| compound | method | remark | energy of mixing from Si and Ge in the P63/mmc structure [meV/atom] |
|---|---|---|---|
| wurtzite SiGe | LDA | doubtful: it includes the strain energy of another functional's geometry | 20.06 |